Li2Si2O5·10H2O (Aea2) by r2SCAN+rVV10 → bulk modulus 41 GPa
strontium peroxide (SrO2) (I4/mmm) by r2SCAN+U → magnetic moment 0.00 μB/atom
terbium orthoferrite (TbFeO3) (Pnma) by DFT-r2SCAN → largest altermagnetic splitting 0.10 eV, mean altermagnetic splitting 0.018 eV, lead of the best altermagnetic order over the best other 36.5 meV per magnetic atom
iron rhodium silicide (Fe5Rh8Si3) (Pm-3m) by DFT-r2SCAN → density 9.46 g/cm³, energy above competing phases 61 meV/atom, cohesive energy 5.51 eV/atom, states at Fermi level 0.88 per eV per atom